Computed values

| Compound | Symmetry | Functional | Result |
|---|---|---|---|
| Ba2PI | R-3m | HSE06 | calculated energy band gap 1.91 eV |
| Hg3S2F2 | I2_13 | HSE06 | calculated direct band gap 3.39 eV |